1. Sc3BAlN5 (space group Cm): DFT-r2SCAN (remark: without LO-TO splitting) highest zone-center phonon frequency 1174 cm-1
2. As2 Be2 Ca1 (space group P-3m1), +1% uniaxial strain along [0001]: DFT-PBEsol (remark: without LO-TO splitting) highest zone-center phonon frequency 463 cm-1